Computed values

HSE06 + SOC predicts that Ca3SnH2 in Cmcm has a undoped conductivity over relaxation time (a, 300 K) of 9.2e-05 ×10¹⁸ per Ω m s, a undoped conductivity over relaxation time (a, 600 K) of 0.030 ×10¹⁸ per Ω m s, a undoped conductivity over relaxation time (a, 900 K) of 0.25 ×10¹⁸ per Ω m s, a undoped conductivity over relaxation time (b, 300 K) of 3.1e-05 ×10¹⁸ per Ω m s, a undoped conductivity over relaxation time (b, 600 K) of 0.014 ×10¹⁸ per Ω m s and a undoped conductivity over relaxation time (b, 900 K) of 0.16 ×10¹⁸ per Ω m s.
r2SCAN predicts that double perovskite Sr2GdNbO6 (300 K) has a lattice thermal conductivity (a) of 2.4 W/(m K), a lattice thermal conductivity (b) of 2.4 W/(m K) and a lattice thermal conductivity (c) of 2.3 W/(m K).